{"formula": "RbFeS2", "sg": "C2", "experiment": "RbFeS2 (C2/c): ordered moment 1.83 μB (for Fe, moment slightly tilted from chain axis)", "xc": "DFT (r2SCAN)", "largest site-resolved magnetic moment [μ_B]": 3.45, "saturation magnetic polarisation J_s [T]": 0.00, "FM stabilisation energy against the most favourable competing order [meV per magnetic atom]": -412}
{"formula": "WNi₂MgN₄", "sg": "I4/mmm", "xc": "DFT (r2SCAN)", "largest site-resolved magnetic moment [μ_B]": 1.21, "saturation magnetic polarisation J_s [T]": 0.00, "unsigned degree of spin polarisation at E_F [%]": 0.0, "FM stabilisation energy against the most favourable competing order [meV per magnetic atom]": -224}
{"formula": "NiK₃O₃", "sg": "C2/m", "xc": "DFT (r2SCAN)", "largest site-resolved magnetic moment [μ_B]": 1.78, "saturation magnetic polarisation J_s [T]": 0.00, "FM stabilisation energy against the most favourable competing order [meV per magnetic atom]": -3}
{"formula": "double perovskite MoLa₂LiO₆", "xc": "r2SCAN+U", "largest site-resolved magnetic moment [μ_B]": 0.51, "saturation magnetic polarisation J_s [T]": 0.09, "FM stabilisation energy against the most favourable competing order [meV per magnetic atom]": 1}
{"formula": "AlFeSr₂O₅", "sg": "Ima2", "xc": "r2SCAN+U", "largest site-resolved magnetic moment [μ_B]": 3.70, "saturation magnetic polarisation J_s [T]": 0.00, "FM stabilisation energy against the most favourable competing order [meV per magnetic atom]": -140.2}
{"formula": "Mn₃Si", "sg": "Pm-3m", "experiment": "Mn3Si (DO3, Fm-3m): ordered moment 0.19 μB (for Mn, A,C site)", "xc": "DFT (r2SCAN)", "largest site-resolved magnetic moment [μ_B]": 3.36, "saturation magnetic polarisation J_s [T]": 0.37, "unsigned degree of spin polarisation at E_F [%]": 4, "FM stabilisation energy against the most favourable competing order [meV per magnetic atom]": -119}
{"formula": "CoCaN", "sg": "P4₂/mmc", "xc": "DFT-PBE", "largest site-resolved magnetic moment [μ_B]": 1.00, "saturation magnetic polarisation J_s [T]": 0.00, "unsigned degree of spin polarisation at E_F [%]": 0.0, "FM stabilisation energy against the most favourable competing order [meV per magnetic atom]": -73}
{"formula": "Cr₂O₅", "sg": "C2/c", "xc": "r2SCAN+U", "largest site-resolved magnetic moment [μ_B]": 1.74, "saturation magnetic polarisation J_s [T]": 0.00, "unsigned degree of spin polarisation at E_F [%]": 0.0, "FM stabilisation energy against the most favourable competing order [meV per magnetic atom]": -5}